First-principles data

a-SiO<sub>2</sub> with an OH site density of 4.1 sites/nm², bis(cyclopentadienyl)ruthenium adsorbed, A = 1.45 nm², P = 10 Pa by transition-state theory on HSE06-D3(BJ)//r2SCAN+rVV10 (remark: not checked against measurements; one patch of a glass that a learned potential made; the slab has a lower form) -> log10 of the equilibrium fractional coverage by the intact molecule, ignoring reactions (250 °C) -3.4